1. ordered Ba₀.₅Sr₀.₅Mg₆Zn₄ in P-6m2: HSE06 theoretical band gap 0.00 eV
2. LaAuCuGa2 in P4/nmm, (110) surface, 8.7 Å film: r²SCAN theoretical band gap 0.00 eV
3. Co₄Zn in I4/m, (1 0 0) surface plane, 8.3 Å thick film: HSE06 theoretical band gap 0.00 eV
4. TaAgS₂ in P6₃/mmc: GGA-PBEsol theoretical band gap 0.00 eV